{"compound": "AuAgSr2", "space_group": "P21/m", "method": "DFT (r2SCAN)", "bulk resistivity times mean free path along the axis where the product is largest [×10⁻¹⁶ Ω m²]": 24.3}
{"compound": "C13H14BrNO2S2", "space_group": "P-1", "method": "hybrid DFT (HSE06)", "calculated minimum vertical gap between the valence and conduction bands [eV]": 3.02, "bandgap calculated with spin–orbit coupling (SOC) [eV]": 3.01}